DFT results

| Compound | Space group | Case | Theory | Remark | Result |
|---|---|---|---|---|---|
| HfW₂(110) surface | I4/mmm | - | r²SCAN | - | workfunction 4.56 eV |
| Y₂Co₃Si₅(001) surface | C2/c | - | r²SCAN | - | surface formation energy 1.55 J/m² |
| La₂₇Ir₁₇Zn | P1 | dilute limit of Zn doping | r²SCAN | with the Zn on La | dopant solution energy -0.56 eV; E_sol(dopant) at the solubility limit -0.11 eV; volume change per dopant atom -3.1 Å³; solute-vacancy binding energy 0.00 eV |
| Ba₂HfTiO₆(100) surface | P4mm | - | r2SCAN+rVV10 | - | surface formation energy 1.62 J/m² |
| Y₆OsO₁₂ | R3̄ | - | r²SCAN | - | formation enthalpy -3.33 eV atom⁻¹ |
| HfZr₂C₂ | C2/m | - | GGA-PBEsol | - | mean atomic volume 15.1 A^3/atom |
| Cu₁₆MgZn₇Si₈S₃₂ | Cm | - | r2SCANh | - | crystallographic density Dx 3.95 g/cm3; signed distance to the hull of all other phases (positive above) 3 meV/atom |
| HgTeSe₂ | P2₁/c | - | r2SCAN+rVV10 | - | mean atomic volume 29.0 A^3/atom |
| SrAg2Si2 | I4/mmm | (112) surface | BEEF-vdW, on RPBE's structures | - | BEEF-vdW oxygen adsorption energy E_ads -1.01 eV; OOH adsorption energy (BEEF-vdW) 2.48 eV; oxygen adsorption energy minus OOH adsorption energy calculated with the BEEF-vdW functional -3.49 eV |
| LaMg₄Al₂(110) surface | P4₂/mnm | - | r²SCAN | - | surface formation energy 0.96 J/m² |
| RbHfF₅ | Cmce | - | r²SCAN | - | crystallographic density Dx 5.73 g/cm3; signed distance to the hull of all other phases (positive above) -25 meV/atom; crystal binding energy relative to isolated atoms 5.51 eV atom⁻¹ |
| AgCuAl₂Se₄ | I4̄2m | - | the study of doping limits (r2SCAN, against HSE06's band edges) | - | CBM energy minus n-type Fermi-level pinning energy 0.83 eV; p-type doping limit above the VBM -0.29 eV; max(n-type doping limit below CBM, p-type doping limit above VBM) 0.83 eV |